Calculated properties

At the r²SCAN on HSE06 geometries level, cobalt on the gallium site in GaN (gallium nitride) (charge -1, spin 3/2, about C3v symmetry, nucleus: Ga with 4 N at 1.94 to 1.95 Å, 5.17 Å from the atom with the most spin) shows a ⁶⁹Ga quadrupole coupling constant of -1.67 MHz and a local spin population from Voronoi analysis of 0.001 electrons.